| Crystal | Case | Theory | Remark | Nb–O distance for the scissile bond (attacked to departing atom) [Å] | Distance between the attacked Nb and the Cl of the molecule [Å] | r(Cl_mol···H_transferred) [Å] | Distance between the leaving O and the transferred H [Å] |
|---|---|---|---|---|---|---|---|
| amorphous Nb2O5 | reaction Nb-O + HCl → Nb-Cl + H-O of one molecule with one Nb-O bond, at one 1.9 Å bond picked as typical, with the attacked Nb bonded to 6 O, and the leaving O to 3 Nb at angles of 106° and 131° to the bond, in the product | r2SCAN+rVV10 | a learned potential made the glass; other bonds change too; the molecule falls apart with no barrier; the attacked bond doesn't fully break | 2.21 | 2.48 | 2.94 | 0.98 |